underdense amorphous InGaZnO4 of density 5.24 g/cm³, O atom (bonded to 1 In, 1 Ga and 1 Zn; 3.23 Å from the defect) at an O vacancy holding one H (charge +1; as H on metal; the missing O was bonded to 2 In and 2 Zn; nearest metals In at 2.0 Å, Zn at 2.2 Å, In at 2.2 Å, Zn at 2.3 Å and Ga at 3.4 Å) / r²SCAN (remark: not checked against measurements; a learned potential made the glass; without the cell's charged background, about 0.2 eV higher per unit of positive charge; with the core hole its sign may differ) / O 1s XPS binding energy shift (initial-state approximation) referenced to the mean of all O sites in the defect-free film: -0.21 eV / initial-state oxygen 1s core-electron binding energy minus that of the same atom without the defect: 0.20 eV